Computed values

compound	symmetry	system	method	remark	result
W2MoCo3	#25	+2.4% biaxial strain in the (010) plane, other dimensions held	PET-OMat-S (machine-learned potential)	-	strain-induced change in total energy 23.11 meV per atom; average in-plane stress (tensile positive) 10.94 GPa
ordered Mg0.25Cd0.75Se	#12	+1% uniaxial strain along [100]	vdW-DF	-	near-Fermi-level density of states (DOS, window half-width ≈ 0.2 eV) 0.062 states/eV per atom
Zr3Au2In	#123	+2% uniaxial strain along [001]	LDA+SOC	-	near-Fermi-level density of states (DOS, window half-width ≈ 0.2 eV) 0.887 states/eV per atom
CsScH2P2O8	#14	+1.5% uniaxial strain along [100]	r2SCAN+D3(BJ)	without LO-TO splitting	ω_max(Γ) 3607 cm⁻¹
Nb8Fe	#69	at 4 GPa	r2SCAN+rVV10	-	cell volume per atom 16.6 Å³ per atom
FeBi2	#140	spins parallel	DFT-PBEsol	-	near-Fermi-level density of states (DOS, window half-width ≈ 0.4 eV) 0.936 states/eV per atom; spin polarization around the Fermi energy -62.79 %; max. atomic spin moment m_s 2.424 Bohr magnetons
Cs2NaVClF5	I4mm	spins ferromagnetic	optB88-vdW	-	magnetic moment 0.20 μ_B/atom
HfPd3	#221	-	TM	-	near-Fermi-level density of states (DOS, window half-width ≈ 0.2 eV) 0.199 states/eV per atom; average Fermi velocity 3.484 10⁵ m/s